Computed values

ZnSnCl6 in R-3
functional: r2SCAN+D3(BJ)
remark: doubtful: it includes the strain energy of another functional's geometry
E_form: -1.19 eV/atom

ordered Ta0.25Nb0.75O2 in P2/m
functional: SCAN
theoretical band gap: 0.00 eV

ZrPtS4 in P2/m, +2% [010] uniaxial strain
functional: HSE06@PBE
theoretical band gap: 1.15 eV

KLiNb2O6 in R3m, -0.8% (0001) biaxial strain
functional: SCAN
remark: doubtful
mh* (harmonic average over directions): 2.030 m_0